Compound & System & Theory & Remark & Quadrupole coupling C_Q of ¹⁷O [MHz] \\
\hline
In-Zn-O in the amorphous phase (In:Zn at. ratio 5:1) & O atom (bonded to 3 In and 1 Zn; to 2 In and 1 Zn without the defect; 3.33 Å from the defect) at interstitial H (charge -1; as a hydroxyl; nearest metals In at 2.4 Å, Zn at 2.5 Å, In at 2.7 Å, In at 2.9 Å and In at 2.9 Å) & HSE06 on r2SCAN geometries & such values missed their lab check; a learned potential made the glass; it may ionize in a larger cell; metals trap two of the electrons, and in HSE06 such forms are almost never as stable as charge +1 & -1.21 \\
Ga-Zn-O in the amorphous phase (Ga:Zn at. ratio 5:1) & O atom (bonded to 3 Ga; 2.90 Å from the defect) at interstitial H (charge +1; as a hydroxyl; nearest metals Ga at 2.4 Å, Ga at 2.5 Å, Ga at 2.7 Å, Ga at 3.1 Å and Ga at 3.4 Å) & HSE06 on r2SCAN geometries & such values missed their lab check; a learned potential made the glass; includes a lasting rearrangement of the glass & 5.52 \\
amorphous In-Ga-Zn oxide (In:Ga:Zn = 5:1:3) & O atom (bonded to 1 In and 3 Zn; 3.59 Å from the defect) at an O vacancy with one H 3.7 Å away (charge +1; as H on metal; the missing O was bonded to 3 In and 1 Zn; the metals nearest to the vacant site are Zn at 1.6 Å, In at 2.1 Å, In at 2.6 Å, Zn at 3.0 Å and In at 3.0 Å) & LAK on r2SCAN geometries & such values missed their lab check; a learned potential made the glass & 2.65 \\
Ga-Zn-O in the amorphous phase (Ga:Zn at. ratio 1:1) & O atom (bonded to 3 Ga at 1.86 to 2.09 Å), pristine, quenched model 7 & r2SCAN with semicore states & such values missed their lab check; a learned potential made the glass; the sign means little, as η is near 1 & -4.02 \\